First-principles data

Q: What does r²SCAN on r²SCAN+rVV10 geometries give for reacted HfCl4 (split into Cl2Hf (on Ta) and 2 × Cl (on Ta)) on bare θ-TaN(0001), ending in Ta (coverage = 1.12/nm2) (remark: the surface is metastable, as it has a lower form; other products may be lower)?
A: The surface work function in the presence of the adsorbate is 4.10 eV.

Task: estimate the r²SCAN on r²SCAN+rVV10 geometries result for intact adsorbed tricarbonyl(1,3-cyclohexadiene)ruthenium on pristine Co(0001) (coverage = 1.19/nm2).
Answer: surface work function in the presence of the adsorbate 4.00 eV